First-principles data

K2Mg2Se2S (C2/m)
functional: r2SCAN+rVV10
abs(C_Q) for S: 7.85 MHz
highest ν_NQR(S): 4.05 MHz

BaHfCl6 (C2/c)
functional: r2SCAN+rVV10
abs(C_Q) for Hf: 724 MHz
highest ν_NQR(Hf): 154 MHz

BaV6S8 (R-3)
functional: r2SCAN
abs(C_Q) for V: 4.69 MHz
highest ν_NQR(V): 0.967 MHz

Rb2ZnCo3F12 (P-1)
functional: r2SCAN+U
abs(C_Q) for Zn: 12.5 MHz
highest ν_NQR(Zn): 3.43 MHz

CuZn2AlTe4 (I-42m)
functional: r2SCAN+rVV10
abs(C_Q) for Zn: 0.500 MHz
highest ν_NQR(Zn): 0.150 MHz
principal component of the electric field gradient at the aluminum site: 0.035 ×10²¹ V/m²
η of the EFG at Al: 0.00
abs(C_Q) for Al: 0.125 MHz
highest ν_NQR(Al): 0.038 MHz

CuInSnSe4 (I-4)
functional: r2SCAN+rVV10
abs(C_Q) for In: 1.06 MHz
highest ν_NQR(In): 0.177 MHz
principal component of the electric field gradient at the tin site: 0.72 ×10²¹ V/m²
η of the EFG at Sn: 0.00
principal component of the electric field gradient at the selenium site: -26.2 ×10²¹ V/m²
η of the EFG at Se: 0.79

LaCoN (P42/mmc)
functional: r2SCAN
abs(C_Q) for Co: 81.5 MHz
highest ν_NQR(Co): 17.2 MHz
principal component of the electric field gradient at the nitrogen site: 0.64 ×10²¹ V/m²
η of the EFG at N: 0.46
abs(C_Q) for N: 0.314 MHz
highest ν_NQR(N): 0.272 MHz

SrGa2Te4 (I422)
functional: r2SCAN+rVV10
abs(C_Q) for Ga: 3.92 MHz
highest ν_NQR(Ga): 1.97 MHz
principal component of the electric field gradient at the tellurium site: -35.8 ×10²¹ V/m²
η of the EFG at Te: 0.36

Ti9NbZn2 (P4/mmm)
functional: r2SCAN
abs(C_Q) for Zn: 2.65 MHz
highest ν_NQR(Zn): 0.794 MHz

C28H22Cl2N4O8Re2 (P-1)
functional: r2SCAN+rVV10
abs(C_Q) for Cl: 26.8 MHz
highest ν_NQR(Cl): 13.4 MHz

GdScSb (P4/nmm)
functional: r2SCAN+rVV10
abs(C_Q) for Sc: 0.479 MHz
highest ν_NQR(Sc): 0.101 MHz
principal component of the electric field gradient at the antimony site: 3.70 ×10²¹ V/m²
η of the EFG at Sb: 0.00
abs(C_Q) for Sb: 48.6 MHz
highest ν_NQR(Sb): 14.6 MHz

VOCl (Pmmn)
functional: r2SCAN+U+rVV10
abs(C_Q) for O: 1.22 MHz
highest ν_NQR(O): 0.365 MHz
principal component of the electric field gradient at the chlorine site: -5.66 ×10²¹ V/m²
η of the EFG at Cl: 0.14
abs(C_Q) for Cl: 11.2 MHz
highest ν_NQR(Cl): 5.61 MHz

ScInSnI6 (P312)
functional: r2SCAN+rVV10
abs(C_Q) for I: 409 MHz
highest ν_NQR(I): 122 MHz

LaCrSnO6 (P-31c)
functional: r2SCAN+U
abs(C_Q) for Cr: 38.1 MHz
highest ν_NQR(Cr): 19.0 MHz
principal component of the electric field gradient at the tin site: 3.89 ×10²¹ V/m²
η of the EFG at Sn: 0.00
principal component of the electric field gradient at the oxygen site: 3.74 ×10²¹ V/m²
η of the EFG at O: 0.94

NiPdSb6 (C2/m)
functional: r2SCAN+rVV10
abs(C_Q) for Pd: 19.2 MHz
highest ν_NQR(Pd): 5.50 MHz

Hf2ZrRh (P4/mmm)
functional: r2SCAN
abs(C_Q) for Zr: 21.8 MHz
highest ν_NQR(Zr): 6.54 MHz
principal component of the electric field gradient at the rhodium site: -2.63 ×10²¹ V/m²
η of the EFG at Rh: 0.00